Computed values

* N diffusion along the Σ7 (21-30)[0001] symmetric tilt grain boundary in hcp Ru: PBEsol (remark: the same calculation in r2SCAN missed its lab check) activation enthalpy of diffusion in the [0001] direction, including any defect formation enthalpy 0.63 eV, activation enthalpy of diffusion in the [4-510] direction, including any defect formation enthalpy 1.94 eV, minimum activation energy over directions, referenced to bulk diffusion -0.44 eV, difference between grain-boundary and bulk activation energies plus segregation energy (lowest-barrier direction) -2.18 eV
* amorphous phase of In-Ga-Zn-O with 1:4:1 cation stoichiometry, O atom (bonded to 1 In and 3 Ga; to 1 In and 2 Ga without the defect; 3.20 Å from the defect) at an O vacancy holding one H (charge +1; as H on metal; the missing O was bonded to 2 Ga; nearest metals Ga at 1.8 Å, Ga at 2.4 Å, Zn at 2.7 Å, Ga at 2.9 Å and Zn at 3.0 Å): LAK on r2SCAN geometries (remark: such values missed their lab check; a learned potential made the glass) oxygen-17 quadrupolar coupling C_Q -2.52 MHz
* SiMe3Cl adsorbed on bare α-Al2O3(1-102), coverage 0.82 per nm², intact: r2SCAN+rVV10 (remark: not checked against measurements; at best metastable, as a reacted form is lower in r2SCAN+rVV10) E_ad (negative values indicate attraction to the surface) -0.91 eV
* gas-phase dissociative ionization e⁻ + FeCpCl → FeCl + Cp⁺ + 2 e⁻: CCSD(T)//ωB97X-D3(BJ) (remark: not checked against measurements; a ground state's spin is unsure) thermochemical onset at 0 K 12.42 eV